| compound | space group | case | functional | remark | surface energy [J/m²] |
|---|---|---|---|---|---|
| BaAg₂P₄ | #70 | (110) surface plane | r2SCAN+rVV10 | - | 0.72 |
| ordered CuInTe₁.₅S₀.₅ | #5 | (301̄) surface plane | r2SCAN+rVV10 | - | 0.53 |
| wurtzite AlP | P63mc | (11-20) surface | r2SCAN meta-GGA | - | 0.94 |
| Fe₁₄CoAl | #65 | (100) surface plane | r2SCAN meta-GGA | - | 2.42 |
| ordered In₀.₂₅Al₀.₇₅As | #121 | (102) surface plane | r2SCAN+rVV10 | - | 0.90 |
| hafnium tungstate (HfW₂O₈) | #3 | (111̄) surface plane | r2SCAN meta-GGA | - | 0.70 |
| langbeinite-type Cs₂Ni₂Mo₃O₁₂ | - | (110) surface plane | r2SCAN+U | perhaps lowered by a distortion | 0.47 |
| scandium(III) oxide (Sc₂O₃) | #167 | (101̄4) surface plane | r2SCAN meta-GGA | - | 1.66 |
| LiMnCuAl | #216 | (111) surface plane | r2SCAN meta-GGA | - | 1.38 |
| wurtzite BeS | P63mc | (10-10) surface | r2SCAN+rVV10 | - | 0.79 |
| CuAlAs2 | P-421m | (102) surface | r2SCAN meta-GGA | - | 0.70 |
| SrHfS₂ | #194 | (101̄1) surface plane | r2SCAN meta-GGA | - | 0.73 |
| Li₂In₃Ge₃ | #185 | (101̄0) surface plane | DFT (PBEsol) | - | 0.58 |
| Ga₂OF₄ | #9 | (111̄) surface plane | DFT (PBEsol) | - | 0.64 |
| Ag₂HgGeS₄ | #82 | (100) surface plane | r2SCAN+rVV10 | - | 0.50 |
| NiTi₂O₅ | #63 | (100) surface plane | r2SCAN meta-GGA | - | 0.88 |